HfPt₄S₂Se₈ [#8], isolated sheet, 1L by rVV10 -> energy of cleavage 0.42 J/m²
CaV3O8 [C2/m], (110) surface, 9.3 Å film by DFT (r2SCAN) -> valence band maximum below the vacuum level 5.65 eV
AgMg₄SrZn₂ [#166], neutral zinc self-interstitial, 32-atom host supercell, chemical potentials taken from the elemental phases by hybrid DFT (HSE06) (remark: doubtful: it includes the strain energy of another functional's geometry) -> E_form -0.31 eV
Ag₃Ni₂O₆Pt [#12], neutral missing oxygen atom (site 1 of 2), 36-atom supercell by DFT (r2SCAN) -> density of states within about 0.4 eV of the Fermi energy 0.270 states/eV per atom, spin polarisation in the vicinity of the Fermi level 77.10 %, net spin magnetic moment per cell 9 μ_B, largest on-site spin moment 1.530 μ_B
ordered Hf₀.₂₅Zr₀.₂₅Ti₀.₅N [#99], lead substituting for titanium (site 2 of 2), 1/8 substitution by AM05 (remark: doubtful: it includes the strain energy of another functional's geometry) -> energy of substitution 7.58 eV
AsNiTi₂ [#11] by DFT-PBEsol -> density of states within about 0.2 eV of the Fermi energy 0.834 states/eV per atom
VPd3 [Pm-3m], Zr substituting for V, 1 in 8 by MS-B86bl (remark: not the ground state; doubtful: it includes the strain energy of another functional's geometry) -> energy of substitution -2.31 eV
FeNi₄Pt₄(100) surface [#139], 7.8 Å slab by hybrid DFT (HSE06) -> calculated energy band gap 0.00 eV
iron distannide (FeSn₂) [#140], rhenium substituting for iron, 1/8 substitution by DFT (r2SCAN) (remark: not the ground state) -> density of states within about 0.4 eV of the Fermi energy 0.460 states/eV per atom, spin polarisation in the vicinity of the Fermi level -19.53 %, net spin magnetic moment per cell 14.95 μ_B, largest on-site spin moment 2.564 μ_B
ordered Sn₀.₄Ge₀.₆ [#8], lead substituting for tin (next to 3 Ge and 1 Sn), 1/12 substitution by DFT (r2SCAN) -> lattice parameter along the a axis 7.379 Å, lattice constant b 21.51 Å, unit-cell parameter c 4.261 Å, average nearest-neighbor distance at the 4-coordinate dopant site 2.743 Å, per-atom volume change ΔV/V0 0.618 %
CoGeSiZr [#160], arsenic substituting for silicon, 12.5% As doping by DFT (LDA) -> density of states within about 0.4 eV of the Fermi energy 0.564 states/eV per atom
Pb2Sn2SeTe3 [C2/m], (010) surface, 4.4 Å film by DFT-PBEsol -> valence band maximum below the vacuum level 4.47 eV
PPdSr(112̄0) surface [#187], 10.2 Å slab by hybrid DFT (HSE06) -> calculated energy band gap 0.00 eV
Al₃Ta₂Zn₃ [#47], neutral zinc antisite on the aluminum site (site 2 of 3), 32-atom host supercell, chemical potentials taken from the elemental phases by PET-OMat-S (machine-learned potential) -> E_form 0.00 eV
AgCu₂Sb₂Sr(101̄0) surface [#164], 11.4 Å slab by hybrid DFT (HSE06) -> density of states within about 0.2 eV of the Fermi energy 0.355 states/eV per atom
YZr4N4 [I4/m], (001) surface, 9.1 Å film by DFT (r2SCAN) -> work function φ 2.40 eV